Computed values

Mg on BeTe(001)
functional: r2SCAN with HSE06 band edges
remark: this method failed a lab check: a barrier's change between two contacts on one III–V crystal; this method failed a lab check: a barrier's change between two nitrides or other such compounds on Si or Ge
electron barrier: 1.91 eV
hole barrier: 0.503 eV

tetragonal PbF4 (001) contacted by rhombohedral Sb (0001)
functional: r2SCAN+rVV10 with HSE06 band edges
remark: this method failed a lab check: a barrier's change between two metals on one substrate
electron barrier: -0.0980 eV
hole barrier: 3.85 eV

tetragonal Bi2O2Se (101) contacted by cubic PtIn2 (111)
functional: r2SCAN+rVV10 with HSE06 band edges
remark: this method failed a lab check: a barrier's change between two metals on one substrate
electron barrier: -0.370 eV
hole barrier: 1.32 eV

cubic SrF2 (111) contacted by hexagonal LaGa2 (0001)
functional: r2SCAN+rVV10 with HSE06 band edges
remark: this method failed a lab check: a barrier's change between two metals on one substrate
electron barrier: 1.05 eV
hole barrier: 8.02 eV

P42/mnm Ti2N(110) on Pmc21 AlGaN2(100) [wurtzite (11-20)]
functional: r2SCAN+rVV10 with HSE06 band edges
remark: this method failed a lab check: a barrier's change between two metals on one substrate
electron barrier: 1.67 eV
hole barrier: 2.72 eV

hexagonal AlN (11-20) contacted by hexagonal Ti2AlC (0001), coincidence cell 3
functional: r2SCAN+rVV10 with HSE06 band edges
remark: this method failed a lab check: a barrier's change between two metals on one substrate
electron barrier: 2.22 eV
hole barrier: 3.43 eV

cubic NaCl (100) contacted by cubic NdCd (100)
functional: r2SCAN+rVV10 with HSE06 band edges
remark: this method failed a lab check: a barrier's change between two metals on one substrate; 4f levels left out
electron barrier: 0.759 eV
hole barrier: 5.93 eV

cubic BaSnO3 (100) contacted by cubic YMg (100)
functional: r2SCAN+rVV10 with HSE06 band edges
remark: this method failed a lab check: a barrier's change between two metals on one substrate
electron barrier: -0.570 eV
hole barrier: 3.15 eV